Within r²SCAN + SOC, SbSe (Imm2) (remark: The undoped crystal's own electrons and holes change the coefficient by 10 μV/K or more up to 10²⁰ per cm³ at 300 K, up to 10²⁰ at 600 K and up to 10²⁰ at 900 K, and the second set's often at heavier doping and lower temperature too. Those values, of which some even have their sign reversed, hang on the overlap, and on giving electrons and holes the same relaxation time. r2SCAN can close a real gap. HSE06 gives these bands a gap of 0.02 eV) is found to have an intrinsic electron or hole concentration at room temperature of 1.8e+19 cm^-3, an intrinsic electron or hole concentration at 600 K of 4.4e+19 cm^-3 and an intrinsic electron or hole concentration at 900 K of 8.7e+19 cm^-3.
Within r²SCAN + SOC, chalcopyrite ZnGeAs2 (I-42d) (remark: The undoped crystal's own electrons and holes change the coefficient by 10 μV/K or more up to 10¹⁹ per cm³ at 900 K, and the second set's often at heavier doping and lower temperature too. Those values hang on the gap, and on giving electrons and holes the same relaxation time. r2SCAN usually makes a gap too narrow. HSE06 gives these bands a gap of 0.96 eV) is found to have an intrinsic electron or hole concentration at room temperature of 3.6e+13 cm^-3, an intrinsic electron or hole concentration at 600 K of 2.8e+16 cm^-3 and an intrinsic electron or hole concentration at 900 K of 4.9e+17 cm^-3.
Within HSE06 + SOC, alpha-Zr2N2S is found to have an intrinsic electron or hole concentration at 900 K of 6.5e+15 cm^-3.
Within r²SCAN + SOC, FeP3 (P-1) (remark: The undoped crystal's own electrons and holes change the coefficient by 10 μV/K or more up to 10¹⁸ per cm³ at 600 K and up to 10¹⁹ at 900 K, and the second set's often at heavier doping and lower temperature too. Those values, of which some even have their sign reversed, hang on the gap, and on giving electrons and holes the same relaxation time. r2SCAN usually makes a gap too narrow) is found to have an intrinsic electron or hole concentration at 600 K of 9.3e+16 cm^-3 and an intrinsic electron or hole concentration at 900 K of 3.5e+18 cm^-3.
Within r²SCAN + SOC, NbAgO3 (Cmcm) (remark: The undoped crystal's own electrons and holes change the coefficient by 10 μV/K or more up to 10¹⁸ per cm³ at 900 K, and the second set's often at heavier doping and lower temperature too. Those values hang on the gap, and on giving electrons and holes the same relaxation time. r2SCAN usually makes a gap too narrow. HSE06 gives these bands a gap of 2.36 eV) is found to have an intrinsic electron or hole concentration at 900 K of 9.9e+16 cm^-3.
AlGeP (P3m1) was studied in r²SCAN + SOC (remark: The undoped crystal's own electrons and holes change the coefficient by 10 μV/K or more up to 10¹⁸ per cm³ at 900 K, and the second set's often at heavier doping and lower temperature too. Those values hang on the gap, and on giving electrons and holes the same relaxation time. r2SCAN usually makes a gap too narrow. HSE06 gives these bands a gap of 1.20 eV), where its intrinsic electron or hole concentration at 600 K equals 8.1e+15 cm^-3 and its intrinsic electron or hole concentration at 900 K equals 3.2e+17 cm^-3.
Within HSE06 + SOC, Cu2BeSnTe4 (I-4) is found to have an intrinsic electron or hole concentration at room temperature of 1.1e+14 cm^-3, an intrinsic electron or hole concentration at 600 K of 1.1e+17 cm^-3 and an intrinsic electron or hole concentration at 900 K of 1.6e+18 cm^-3.
Within r²SCAN + SOC, SrMg2Bi2 (P-3m1) (remark: The undoped crystal's own electrons and holes change the coefficient by 10 μV/K or more up to 10¹⁸ per cm³ at 600 K and up to 10¹⁹ at 900 K, and the second set's often at heavier doping and lower temperature too. Those values hang on the gap, and on giving electrons and holes the same relaxation time. r2SCAN usually makes a gap too narrow. HSE06 gives these bands a gap of 0.50 eV) is found to have an intrinsic electron or hole concentration at room temperature of 9.4e+13 cm^-3, an intrinsic electron or hole concentration at 600 K of 1.2e+17 cm^-3 and an intrinsic electron or hole concentration at 900 K of 1.7e+18 cm^-3.